ilmenite-type LiNbO3 (space group R-3), (0001) surface, 4.7 Å film | optB88-vdW | VBM depth below vacuum: 6.79 eV
MgGePAs (space group R3m), (11-20) surface, 4.0 Å film | GGA-PBEsol | VBM depth below vacuum: 5.54 eV
rhombohedral WSSe (space group #160), nanosheet, 3-layer-thick film | r²SCAN (remark: doubtful) | VBM depth below vacuum: 3.93 eV
monoclinic Ga₃AlP₂As₂ (space group #8), (010) face, d_slab = 3.9 Å | GGA-PBE | VBM depth below vacuum: 5.58 eV